Calculated properties

formula & space group & system & functional & remark & equilibrium activation energy for diffusion by the Ru vacancy mechanism, relative to its most stable site (Ru-rich limit) [eV] & activation energy for Al-vacancy-mediated diffusion at equilibrium under Ru-rich conditions, referenced to the most stable site [eV] & activation energy for Ru-vacancy-mediated diffusion at equilibrium under Al-rich conditions, referenced to the most stable site [eV] & equilibrium activation energy for diffusion by the Al vacancy mechanism, relative to its most stable site (Al-rich limit) [eV] \\
\hline
Al$_{3}$Ru$_{2}$ & I4/mmm & Zr impurity, rich limits set by the pure elements or spontaneous vacancies, ignoring other compounds & r2SCAN & this method missed its lab check; this route is in doubt & 8.36 & 3.47 & 3.51 & 4.99 \\